Calculated properties

NiCoIn (P6_3/mmc); DFT-PBEsol; density of states within about 0.2 eV of the Fermi energy: 1.293 states/eV per atom; near-EF spin polarization: -48.61 %; maximum local spin moment: 0.819 μ_B
Bi2CrCoO6 (P4mm); DFT-PBE; density of states within about 0.2 eV of the Fermi energy: 0.276 states/eV per atom; near-EF spin polarization: 80.15 %; maximum local spin moment: 2.101 μ_B
LuNbSe4, ultrathin sheet, uniaxial strain of -0.75% in the sheet plane, transverse to the shortest primitive vector; DFT-PBE; density of states within about 0.2 eV of the Fermi energy: 0.159 states/eV per atom; total energy per atom referenced to zero strain: 0.440 meV atom⁻¹; σ2D (uniaxial, tensile positive): -0.404 N/m
ordered Ge0.5Sn0.5Te2, ultrathin sheet; WC (remark: doubtful); density of states within about 0.2 eV of the Fermi energy: 0.570 states/eV per atom
VTa (P-3m1); PBE+D3(BJ)-ATM+SOC; density of states within about 0.2 eV of the Fermi energy: 1.601 states/eV per atom; mean carrier speed at the Fermi energy: 2.151 10⁵ m/s
dhcp Al (P6_3/mmc), (0001)-plane biaxial strain: +2%; DFT-r2SCAN; density of states within about 0.2 eV of the Fermi energy: 0.378 states/eV per atom; mean carrier speed at the Fermi energy: 13.57 10⁵ m/s; total energy per atom referenced to zero strain: 6.955 meV atom⁻¹; average in-plane stress (tensile positive): 2.986 GPa
bcc W, (001)-plane biaxial strain: -1.5%; rVV10; density of states within about 0.2 eV of the Fermi energy: 0.450 states/eV per atom; mean carrier speed at the Fermi energy: 7.979 10⁵ m/s; total energy per atom referenced to zero strain: 12.11 meV atom⁻¹; average in-plane stress (tensile positive): -8.309 GPa
α-Sn, uniaxially strained by +3% along [111]; PBE+D3(BJ)+SOC; density of states within about 0.2 eV of the Fermi energy: 0.080 states/eV per atom